Simulation summary

r²SCAN on HSE06 geometries predicts that O_N–Vac_Ga in wurtzite GaN in P6_3mc (charge 0, spin 1, about Cs symmetry, nucleus: Ga with 4 N at 1.92 to 1.95 Å, 1.92 Å from the atom with the most spin, mean of 2 alike, the lower in isotropic coupling's size of 2 such) (remark: the ground state is unsure; the isotropic part lacks core polarization; in a test radical the isotropic part was over 25% off the all-electron value) has an isotropic hyperfine parameter a(⁶⁹Ga) of -50.7 MHz and a b(⁶⁹Ga) (axial hf term, A∥ = a + 2b) of 0.45 MHz.